Simulation summary

- hydroxylated m-HfO2(-111) with 2.3 terminal and 2.3 bridging OH per nm², reaction O-H* + SiMeCl3 → O-SiMeCl2* + HCl (first ligand exchange), A_cell = 1.31 nm²: transition-state theory on rev-vdW-DF2//r2SCAN+rVV10 (remark: r2SCAN+rVV10 missed its lab check on barriers; a lower path may exist) log10(r/s⁻¹) per free site from the gas at 1 Torr and 200 °C 1.0, log10(r/s⁻¹) per free site from the gas at 1 Torr and 300 °C 0.9, log10(r/s⁻¹) per free site from the gas at 1 Torr and 400 °C 0.9, log₁₀(k/s⁻¹) from the initial state at 100 °C 4.7, log₁₀(k/s⁻¹) from the initial state at 200 °C 6.3, log₁₀(k/s⁻¹) from the initial state at 300 °C 7.3
- α-cristobalite SiO2(101) surface with 4.9 single silanol groups/nm², reaction O-W(NtBu)2(NMe2)* + H2S → O-W(NtBu)2(SH)* + HNMe2 (co-reactant's ligand exchange; following O-H* + W(NtBu)2(NMe2)2 → O-W(NtBu)2(NMe2)* + HNMe2; the grafted W is bonded to one O of the surface), A_cell = 1.63 nm²: transition-state theory on r2SCAN+rVV10 (remark: this method missed its lab check on barriers; a lower path may exist) log10(r/s⁻¹) per free site from the gas at 1 Torr and 100 °C -4.6, log10(r/s⁻¹) per free site from the gas at 1 Torr and 200 °C -3.1, log10(r/s⁻¹) per free site from the gas at 1 Torr and 300 °C -2.1, log10(r/s⁻¹) per free site from the gas at 1 Torr and 400 °C -1.3, log10 k for the surface reaction of the adsorbed reactant (k in s⁻¹, 100 °C) -0.5, log10 k for the surface reaction of the adsorbed reactant (k in s⁻¹, 200 °C) 2.3
- bare GaAs(110), reaction CCl4(g) → CCl3* + Cl* (dissociative adsorption; CCl3 goes to the As atom and Cl to the Ga atom) at two bonded surface atoms (bare Ga and bare As), in-plane supercell area 1.35 nm²: transition-state theory on RPBE//r2SCAN+rVV10 (remark: r2SCAN+rVV10 missed its lab check on barriers) log10(rate/s⁻¹) per free site from the gas at 1 Torr, 400 °C -3.8, log10(rate/s⁻¹) per free site from the gas at 1 Torr, 550 °C -2.5, log10(rate/s⁻¹) per free site from the gas at 1 Torr, 700 °C -1.7
- Ge(111), with one F on each top Ge atom, etch step (*Ge)2GeF2 + H2O(g) → (*Ge)GeF2(OH) + *GeH (H2O breaking the Ge-Ge back bond; once the site has reacted with 1 F2), 1.25 nm² cell: transition-state theory on RPBE//r2SCAN+rVV10 (remark: r2SCAN+rVV10 missed its lab check on barriers; an adsorbed atom starts beneath the surface) log10(r/s⁻¹) for barrier crossing per vacant site from the gas at 1 Torr and 25 °C -14.9, log10(r/s⁻¹) for barrier crossing per vacant site from the gas at 1 Torr and 250 °C -7.5, log10(r/s⁻¹) for barrier crossing per vacant site from the gas at 1 Torr and 600 °C -3.5
- fluorine-passivated Si0.5Ge0.5(100)-2×1 surface with a single F bonded to every dimer atom, etch step (*Ge)(*Si)GeF2 + HF(g) → (*Ge)GeF3 + *SiH (HF breaking the Ge-Si back bond; once the site has reacted with 1 F2), the Ge atom with initial neighbours F 1.72 Å, F 1.78 Å, Si 2.40 Å, Ge 2.43 Å, cleaving its 2.40 Å bond, 1.22 nm² slab cell: transition-state theory on RPBE//r2SCAN+rVV10 (remark: r2SCAN+rVV10 missed its lab check on barriers; one random arrangement of the alloy) log10(r/s⁻¹) for barrier crossing per vacant site from the gas at 1 Torr and 25 °C -25.6, log10(r/s⁻¹) for barrier crossing per vacant site from the gas at 1 Torr and 250 °C -13.5, log10(r/s⁻¹) for barrier crossing per vacant site from the gas at 1 Torr and 600 °C -6.9
- β-ZrF4 (-111) surface, ligand transfer F* + BBr3 → Br* + BFBr2, which hands Br to a top Zr atom (originally bonded to 6 F), 1.80 nm² slab cell: transition-state theory on ωB97M-V//r2SCAN+rVV10 (remark: r2SCAN+rVV10 missed its lab check on barriers) log10(rate/s⁻¹) per free site, from the gas at 1 Torr and 150 °C 1.1, log10(rate/s⁻¹) per free site, from the gas at 1 Torr and 250 °C 1.0, log10(rate/s⁻¹) per free site, from the gas at 1 Torr and 350 °C 1.0, log10 k (k in s⁻¹) at 150 °C, starting from the adsorbed state 6.6, log10 k (k in s⁻¹) at 250 °C, starting from the adsorbed state 7.6, log10 k (k in s⁻¹) at 350 °C, starting from the adsorbed state 8.3
- fluorinated wurtzite ZnO(10-10) with 11.9 F/nm², ligand transfer F* + CH3OH → OCH3* + HF, which hands OCH3 to a top Zn atom (originally bonded to 4 F and 1 O), 1.34 nm² slab cell: transition-state theory on rev-vdW-DF2//r2SCAN+rVV10 (remark: r2SCAN+rVV10 missed its lab check on barriers; a higher saddle may lie on the way; the products lie above the transition state; the surface is metastable, as it has a lower form) log10(rate/s⁻¹) per free site, from the gas at 1 Torr and 250 °C 4.6, log10(rate/s⁻¹) per free site, from the gas at 1 Torr and 350 °C 4.2, log10 k (k in s⁻¹) at 150 °C, starting from the adsorbed state 8.8, log10 k (k in s⁻¹) at 250 °C, starting from the adsorbed state 9.7, log10 k (k in s⁻¹) at 350 °C, starting from the adsorbed state 10.4
- H-terminated Si(110) (one H per surface Si atom), etch step (*Si)Si(OH)3 + HF(g) → *SiH + SiF(OH)3(g) (HF breaking the last Si-Si back bond; once the site has reacted with 2 H2O), A_cell = 1.25 nm²: transition-state theory on RPBE//r2SCAN+rVV10 (remark: r2SCAN+rVV10 missed its lab check on barriers) log10(r/s⁻¹) for barrier crossing per vacant site from the gas at 1 Torr and 25 °C -19.1, log10(r/s⁻¹) for barrier crossing per vacant site from the gas at 1 Torr and 250 °C -9.8, log10(r/s⁻¹) for barrier crossing per vacant site from the gas at 1 Torr and 600 °C -4.7, log₁₀ of the surface reaction rate constant k (s⁻¹) from the adsorbed state at 25 °C -12.3
- a-Si2N2O (1.7 NH2 nm⁻², 3.4 OH nm⁻², 3.4 NH nm⁻²), etch step (*O)SiF3 + H2O(g) → *OH + SiF3(OH)(g) (H2O breaking the last Si-O back bond; once the site has reacted with 2 HF; the site also has a dative bond to *NH2), reacting Si with initial Si–F 1.64, 1.64, 1.67 Å, Si–N 1.74 Å and Si–O 1.77 Å, 1.77 Å bond cleaved, 1.18 nm² supercell: transition-state theory on HSE06-D3(BJ)//r2SCAN+rVV10 (remark: r2SCAN+rVV10 missed its lab check on barriers; a higher saddle may lie on the way; its edge-sharing tetrahedra may be unusually reactive; one patch of a glass that a learned potential made; one site of one small amorphous model; other bonds change too; the reference surface relaxed to a lower form; the surface is metastable, as it has a lower form) log10(r/s⁻¹) for barrier crossing per vacant site from the gas at 1 Torr and 25 °C -18.8, log10(r/s⁻¹) for barrier crossing per vacant site from the gas at 1 Torr and 250 °C -10.0, log10(r/s⁻¹) for barrier crossing per vacant site from the gas at 1 Torr and 600 °C -5.3, log₁₀ of the surface reaction rate constant k (s⁻¹) from the adsorbed state at 25 °C -16.5, log₁₀ of the surface reaction rate constant k (s⁻¹) from the adsorbed state at 250 °C -4.5, log₁₀ of the surface reaction rate constant k (s⁻¹) from the adsorbed state at 600 °C 1.8
- otherwise H-covered GaN(0001), reaction H2O(g) + CH3* → OH* + CH4(g) (exchange with a surface group; the molecule's H atom bonds to the surface group's C atom, and the rest of the molecule stays on the surface) at a surface Ga atom, H on three top atoms in four, a neighbouring Ga bears H, 1.05 nm² cell: transition-state theory on RPBE//r2SCAN+rVV10 (remark: not checked against measurements) log10(rate/s⁻¹) per free site from the gas at 1 Torr, 700 °C 1.0, log10(rate/s⁻¹) per free site from the gas at 1 Torr, 900 °C 1.3, log10(rate/s⁻¹) per free site from the gas at 1 Torr, 1100 °C 1.5, log10 k (s⁻¹) for barrier crossing from the adsorbed state, 700 °C 8.8, log10 k (s⁻¹) for barrier crossing from the adsorbed state, 900 °C 9.5, log10 k (s⁻¹) for barrier crossing from the adsorbed state, 1100 °C 10.0
- hydroxylated α-Al2O3(0001), with 15.3 bridging OH per nm², reaction O-WCl4* + H2O → O-WCl3(OH)* + HCl (co-reactant's ligand exchange; following O-H* + WCl5 → O-WCl4* + HCl; the grafted W is bonded to one O of the surface), 1.37 nm² cell: transition-state theory on ωB97M-V//r2SCAN+rVV10 (remark: r2SCAN+rVV10 missed its lab check on barriers) log10(rate/s⁻¹) per free site from the gas at 1 Torr, 100 °C -2.6, log10(rate/s⁻¹) per free site from the gas at 1 Torr, 200 °C -1.7, log10(rate/s⁻¹) per free site from the gas at 1 Torr, 300 °C -1.1, log10(rate/s⁻¹) per free site from the gas at 1 Torr, 400 °C -0.6, log10 k (s⁻¹) for barrier crossing from the adsorbed state, 100 °C -0.6, log10 k (s⁻¹) for barrier crossing from the adsorbed state, 200 °C 2.1
- hydrogen-terminated Ge(001)-2×1 surface, reaction Si3H8(g) + H* → Si2H5* + SiH4(g) (exchange with a surface group; the molecule's Si atom gives one of its own H atoms to the leaving group, and takes the surface's) at a surface Sn atom next to Ge, in-plane supercell area 2.56 nm²: transition-state theory on r2SCAN+rVV10 (remark: not checked against measurements; a lower path may exist) log10(rate/s⁻¹) per free site from the gas at 1 Torr, 300 °C -10.6, log10(rate/s⁻¹) per free site from the gas at 1 Torr, 400 °C -8.7, log10(rate/s⁻¹) per free site from the gas at 1 Torr, 500 °C -7.4, log10 k (s⁻¹) for barrier crossing from the adsorbed state, 300 °C -2.0, log10 k (s⁻¹) for barrier crossing from the adsorbed state, 400 °C 0.2, log10 k (s⁻¹) for barrier crossing from the adsorbed state, 500 °C 1.9
- β-Si3N4(10-10) with 4.5 × 10¹⁴ NH2/cm² and 4.5 × 10¹⁴ NH/cm², etch step (*N)SiF3 + HF(g) → *NH + SiF4(g) (HF breaking the last Si-N back bond, with a neighbouring group of the surface as the proton's relay; once the site has reacted with 2 HF; the site also has a dative bond to *NH2), A_cell = 1.32 nm²: transition-state theory on rev-vdW-DF2//r2SCAN+rVV10 (remark: r2SCAN+rVV10 missed its lab check on barriers) log10(r/s⁻¹) for barrier crossing per vacant site from the gas at 1 Torr and 250 °C -0.6, log10(r/s⁻¹) for barrier crossing per vacant site from the gas at 1 Torr and 600 °C 1.9, log₁₀ of the surface reaction rate constant k (s⁻¹) from the adsorbed state at 25 °C -8.2, log₁₀ of the surface reaction rate constant k (s⁻¹) from the adsorbed state at 250 °C 2.1, log₁₀ of the surface reaction rate constant k (s⁻¹) from the adsorbed state at 600 °C 7.6
- ScF3 (100) facet at its site of sixfold coordination, ligand transfer F* + TiCl4 → Cl* + TiFCl3, which hands Cl to a top Sc atom (originally bonded to 6 F), 1.62 nm² slab cell: transition-state theory on rev-vdW-DF2//r2SCAN+rVV10 (remark: r2SCAN+rVV10 missed its lab check on barriers; a higher saddle may lie on the way; a lower path may exist; the products lie above the transition state) log10(rate/s⁻¹) per free site, from the gas at 1 Torr and 350 °C 4.3, log10 k (k in s⁻¹) at 150 °C, starting from the adsorbed state 5.8, log10 k (k in s⁻¹) at 250 °C, starting from the adsorbed state 7.2, log10 k (k in s⁻¹) at 350 °C, starting from the adsorbed state 8.2
- bare zinc-blende ZnS(110), etch step HCl(g) → Cl (on 1 Zn) + H (on 1 S), with the surface's Zn-S parted (HCl splitting its H-Cl bond, starting over Zn and S), 1.22 nm² cell: transition-state theory on RPBE//r2SCAN+rVV10 (remark: not checked against measurements; a lower path may exist) log10(r/s⁻¹) for barrier crossing per vacant site from the gas at 1 Torr and 25 °C -5.0, log10(r/s⁻¹) for barrier crossing per vacant site from the gas at 1 Torr and 250 °C -1.7, log10(r/s⁻¹) for barrier crossing per vacant site from the gas at 1 Torr and 600 °C 0.3
- bare GaP (110) surface, reaction H2S(g) → SH* + H* (dissociative adsorption; SH goes to the Ga atom and H to the P atom) at two bonded surface atoms (bare Ga and bare P), A_cell = 1.25 nm²: transition-state theory on rev-vdW-DF2//r2SCAN+rVV10 (remark: r2SCAN+rVV10 missed its lab check on barriers) log10(r/s⁻¹) per free site from the gas at 1 Torr and 400 °C 2.5, log10(r/s⁻¹) per free site from the gas at 1 Torr and 550 °C 2.5, log10(r/s⁻¹) per free site from the gas at 1 Torr and 700 °C 2.5, log10 k for the surface reaction of the adsorbed reactant (k in s⁻¹, 400 °C) 7.1, log10 k for the surface reaction of the adsorbed reactant (k in s⁻¹, 550 °C) 8.2, log10 k for the surface reaction of the adsorbed reactant (k in s⁻¹, 700 °C) 8.9
- 2D h-BN (one layer), reaction ZnEt2 → ZnEt* + Et* (dissociative adsorption), A_cell = 1.35 nm²: transition-state theory on r2SCAN+rVV10 (remark: this method missed its lab check on barriers) log10(r/s⁻¹) per free site from the gas at 1 Torr and 100 °C -12.8, log10(r/s⁻¹) per free site from the gas at 1 Torr and 200 °C -10.1, log10(r/s⁻¹) per free site from the gas at 1 Torr and 300 °C -8.3, log10(r/s⁻¹) per free site from the gas at 1 Torr and 400 °C -7.1, log10 k for the surface reaction of the adsorbed reactant (k in s⁻¹, 100 °C) -6.9, log10 k for the surface reaction of the adsorbed reactant (k in s⁻¹, 200 °C) -3.0
- hydroxyl-terminated β-Ga2O3(010), 5.8 terminal OH and 5.8 bridging OH per nm², reaction OH* + H2O2 → OOH* + H2O (surface group's replacement), in-plane supercell area 1.37 nm²: transition-state theory on RPBE//r2SCAN+rVV10 (remark: not checked against measurements; the products lie above the transition state) log10(rate/s⁻¹) per free site from the gas at 1 Torr, 300 °C -0.1, log10(rate/s⁻¹) per free site from the gas at 1 Torr, 400 °C 0.0, log10 k (s⁻¹) for barrier crossing from the adsorbed state, 100 °C 8.2, log10 k (s⁻¹) for barrier crossing from the adsorbed state, 200 °C 9.1, log10 k (s⁻¹) for barrier crossing from the adsorbed state, 300 °C 9.7, log10 k (s⁻¹) for barrier crossing from the adsorbed state, 400 °C 10.1
- pristine Al(111) surface, reaction GaMe3 → GaMe2* + Me* (dissociative adsorption), in-plane supercell area 1.10 nm²: transition-state theory on RPBE//r2SCAN+rVV10 (remark: r2SCAN+rVV10 missed its lab check on barriers) log10(rate/s⁻¹) per free site from the gas at 1 Torr, 300 °C -3.9, log10(rate/s⁻¹) per free site from the gas at 1 Torr, 400 °C -3.2
- fluorinated (-111) facet of m-ZrO2 carrying 18.0 F per square nanometre, ligand transfer F* + AlCl2(CH3) → Cl* + AlFCl(CH3), which hands Cl to a top Zr atom (originally bonded to 5 F and 3 O), 1.33 nm² slab cell: transition-state theory on RPBE//r2SCAN+rVV10 (remark: r2SCAN+rVV10 missed its lab check on barriers; a higher saddle may lie on the way; the barrier may be largely the molecule's release from another site; the products lie above the transition state; the starting site has a lower form; the surface is metastable, as it has a lower form) log10(rate/s⁻¹) per free site, from the gas at 1 Torr and 350 °C -3.1
- clean InAs(001)-β2(2×4), reaction HCl(g) → Cl* + H* (dissociative adsorption) at the two atoms of one dimer (bare As and bare As), for a top dimer in a 2.96 nm² periodic cell: transition-state theory on rev-vdW-DF2//r2SCAN+rVV10 (remark: r2SCAN+rVV10 missed its lab check on barriers) log10(rate/s⁻¹) per free site from the gas at 1 Torr, 400 °C -1.2, log10(rate/s⁻¹) per free site from the gas at 1 Torr, 550 °C -0.3, log10(rate/s⁻¹) per free site from the gas at 1 Torr, 700 °C 0.3, log10 k (s⁻¹) for barrier crossing from the adsorbed state, 400 °C 6.1, log10 k (s⁻¹) for barrier crossing from the adsorbed state, 550 °C 7.2
- otherwise H-terminated diamond (111) surface, reaction H(g) + CH3* → CH4(g) (abstraction by a radical) at a surface C atom, neighbouring C site occupied by H, cell area 0.88 nm²: transition-state theory on r2SCAN+rVV10 (remark: this method missed its lab check on barriers) log10(rate/s⁻¹) per free site from the gas at 1 Torr, 700 °C 0.4, log10(rate/s⁻¹) per free site from the gas at 1 Torr, 900 °C 1.2, log10(rate/s⁻¹) per free site from the gas at 1 Torr, 1100 °C 1.9